DFT results

[r²SCAN+rVV10] H/Ge(100)-(2×1) at one H per dimer atom, reaction MoOCl4 → MoOCl3* + Cl*, 1.28 nm² supercell (remark: the saddle may be that of another motion): Mo–Ge separation at the saddle point for the bond that forms = 3.45 Å, Cl–Ge separation at the saddle point for the bond that forms = 2.35 Å, dTS(Mo–Cl) of the bond cleaved in the reaction = 3.73 Å, lower bound on the magnitude of the imaginary vibrational frequency at the transition state = 16 cm^-1